{"compound": "tantalum-nickel-titanium metallic glass (56 at.% Ta, 24 at.% Ni and 20 at.% Ti)", "method": "r2SCAN", "remark": "a learned potential made the glass", "dens. [g/cm3]": 12.78, "CN_avg": 12.5, "average bond length [Å]": 2.860, "ΔE_f [eV/atom]": -0.0166}
{"compound": "amorphous Zr68Al17Sc15 oxide", "method": "r²SCAN+rVV10", "remark": "a learned potential made the glass", "dens. [g/cm3]": 4.954, "modulus of elasticity [GPa]": 139, "⟨CN_cation⟩": 6.12, "average bond length [Å]": 2.089, "ΔE_f [eV/atom]": -3.60}
{"compound": "a-Zr₁₁.₁Hf₈.₇Al₇.₇Ta₆.₁O₆₆.₄", "method": "r²SCAN with HSE06's shift", "remark": "a learned potential made the glass", "calculated Tauc band gap [eV]": 4.98, "index of refraction at 633 nm": 2.064}
{"compound": "amorphous Sb33Ge29Se38", "method": "r²SCAN with HSE06's shift", "remark": "a learned potential made the glass; this method failed a lab check: Tauc gap, between like materials", "calculated Tauc band gap [eV]": 0.417}
{"compound": "amorphous germanium-tellurium-sulfur (44 at.% Ge, 24 at.% Te and 32 at.% S)", "method": "r2SCAN", "remark": "a learned potential made the glass", "static dielectric constant": 19.8}
{"compound": "amorphous Ge48S52", "method": "r²SCAN+rVV10", "remark": "a learned potential made the glass", "dens. [g/cm3]": 3.570, "modulus of elasticity [GPa]": 32.1, "CN_avg": 2.93, "average bond length [Å]": 2.347, "ΔE_f [eV/atom]": -0.182}
{"compound": "amorphous Ge32Si17Se30S21", "method": "r2SCAN", "remark": "a learned potential made the glass", "static dielectric constant": 12.2}
{"compound": "nickel-iridium-phosphorus metallic glass (64 at.% Ni, 18 at.% Ir and 18 at.% P)", "method": "r2SCAN", "remark": "a learned potential made the glass", "dens. [g/cm3]": 11.13, "CN_avg": 11.7, "average bond length [Å]": 2.510, "ΔE_f [eV/atom]": -0.163}